Computed values

CHOH adsorbed on the (10-15) surface of Ru precovered with 2.4 Me-amd per nm², 1.69 nm² cell, Me-amd: N,N'-dimethylacetamidinate / r2SCAN+rVV10//rev-vdW-DF2 (remark: the same calculation in rev-vdW-DF2 missed its lab check on clean surfaces) / formation energy relative to CH4(g), H2O(g) and H2(g): 0.99 eV